| crystal | symmetry | case | theory | remark | result |
|---|---|---|---|---|---|
| MgZn2In2Se6 | P1 | -1% biaxial strain in the (100) plane | r²SCAN | without LO-TO splitting | top optical phonon 316 cm-1 |
| PdAuIn2 | P-3m1 | +3% biaxial strain in the (0001) plane | PET-OMat-S (machine-learned potential) | - | energy relative to the unstrained cell 11.63 meV/atom; mean in-plane stress, positive in tension 2.742 GPa |
| ordered ZnSe0.4Te0.6 | R3m | - | PET-OMAD-S+D3(BJ) (machine-learned potential) | - | volume 25 Å³/atom |
| Si2Al | P4/mmm | on the lattice of Ga2Al | SCAN | doubtful | mean Fermi velocity 11.21 10⁵ m/s |
| Rb2NaTa3O9 | P-3m1 | - | GGA-PBEsol | - | shear modulus (Hill average) 125.8 GPa; Young's modulus (Hill average) 312.6 GPa; elastic constant C11 364.2 GPa; elastic constant C12 108.8 GPa; elastic constant C13 134.6 GPa |
| Ba2LaO3F | P4/nmm | - | r²SCAN | - | density 5.504 g/cm³; mean distance to the nearest neighbour 2.410 Å; lattice constant a 4.559 Å; lattice constant c 13.96 Å; mean distance from the La site to its 5 nearest neighbours 2.330 Å |
| Ba2Pb2SbSe2Br | I4/mmm | - | HISS | - | mean electron mass 0.19 m_e |
| In7P2As3Sb2 | R3m | - | GGA-PBEsol | - | bulk modulus 53 GPa |